Calculated properties

perturbation theory (r2SCAN) gives SrPb4Se5 (I4/m) (temperature: 600, bands: hse06, carriers: electrons, doping: 19) an electronic relative permittivity ε_el provided to AMSET of 12.9. perturbation theory (r2SCAN) gives IrZnGa2 (P42nm) (temperature: 600, bands: hse06, carriers: holes, doping: 19) an electronic relative permittivity ε_el provided to AMSET of 17.9. perturbation theory (r2SCAN) gives YAgCu4O8 (I-4) (temperature: 900, bands: hse06, carriers: electrons, doping: 19) an electronic relative permittivity ε_el provided to AMSET of 13.1. perturbation theory (r2SCAN) predicts that K2InGaSn4 (Cc) (temperature: 900, bands: hse06, carriers: electrons, doping: 19) has an electronic relative permittivity ε_el provided to AMSET of 19.7. perturbation theory (r2SCAN) predicts that BaZrN2 (P4/nmm) (temperature: 300, bands: hse06, carriers: electrons, doping: 19) has an electronic relative permittivity ε_el provided to AMSET of 6.8. perturbation theory (r2SCAN) gives AgCuZn2Au2Si2Te8 (P-4) (temperature: 600, bands: hse06, carriers: holes, doping: 19) an electronic relative permittivity ε_el provided to AMSET of 12.0. perturbation theory (r2SCAN) gives Ba2AuP (Fm-3m) (temperature: 600, bands: hse06, carriers: electrons, doping: 19) an electronic relative permittivity ε_el provided to AMSET of 14.9. perturbation theory (r2SCAN) gives Bi2Nb3Te5 (R3m) an electronic relative permittivity ε_el provided to AMSET of 24.6.